Simulation summary

vdW-DF gives Al2NAs (space group No. 156) (at the lattice parameters of Ga2NAs) a density of states N(E) averaged over approximately EF ± 0.2 eV of 0.118 states/eV per atom.

r²SCAN gives ordered Sc0.5In0.5N (space group No. 8) a reciprocal of the direction-averaged inverse hole effective mass of 0.733 m_e.

LAK predicts that Ga3PAs2 (space group No. 119) has an E_f of -0.5 eV atom⁻¹.

PBE predicts that ordered Hf0.5Zr0.5O2 (space group No. 31) (at a pressure of 20 GPa) has a cell volume per atom of 12 Å³/atom.

In the lab, In0.5Ga0.5As (alloy, F-43m) shows a band gap of 0.72 eV (polycrystal, 300 K, direct, n = 5e16 to 2.5e18 cm-3, photoconductivity). HSE06 gives ordered In0.5Ga0.5As (space group No. 156) a calculated bandgap energy of 0.4 eV.

rSCAN gives ordered Ga0.5Al0.5P0.5As0.5 (space group No. 25) (-1.6% strain applied along the [010] axis) a cell volume per atom of 21 Å³/atom.

PBE gives a nanosheet of ordered TaSe1.5S0.5 a unit cell dimension a of 3.435 angstrom, a lattice constant b of 5.973 angstrom, an average distance from each atom to its closest neighbor of 2.539 angstrom and a distance between the outermost atomic planes of 3.416 angstrom.

Experimentally, unstrained Cu2O (Pn-3m) has a band gap of 2.02 eV. PBE gives cuprite Cu2O (shear strain of +6.75% between the [001] and [110] directions) a calculated minimum vertical band gap of 0.418 eV.